First-principles data

compound, space group, case, functional, remark, "lowest-lying phonon scattering resonance frequency, phase-shift derived, sharp or broad [THz]"
4H-SiC, -, "substitutional Sc impurity at the C site, 4H polytype, hexagonal (h) C site, charge +3, 2 unpaired electrons, Sc relaxed off the site, like an interstitial beside a vacancy", PBEsol (partly with r2SCAN force constants) + T-matrix, "not checked against measurements; the defect's scattering is probably a little low; a charged defect's resonance can depend on the cell's size; leaves out scattering by the defect's spin or reorientation; from a small supercell, whose images affect the defect strongly", 4.2
wurtzite AlN, P63mc, "Mn on Al's site, charge +2, 2 unpaired electrons", r2SCAN + T-matrix, not checked against measurements; the defect's scattering is probably a little low; a charged defect's resonance can depend on the cell's size; leaves out scattering by the defect's spin or reorientation, 6.6
beta-Ga2O3, "C2/m, No. 12", "substitutional Si impurity at the Ga site, tetrahedral Ga site, charge +1", PBEsol (partly with r2SCAN force constants) + T-matrix, not checked against measurements; the defect's scattering is probably a little low; a charged defect's resonance can depend on the cell's size, 5.5
beta-Si3N4, "P6_3/m, No. 176", "substitutional Fe impurity at the Si site, charge -2, 4 unpaired electrons", HSE06 (partly with r2SCAN force constants) + T-matrix, not checked against measurements; the defect's scattering is probably a little low; a charged defect's resonance can depend on the cell's size; leaves out scattering by the defect's spin or reorientation; this method makes the pure crystal's conductivity far too high, 3.9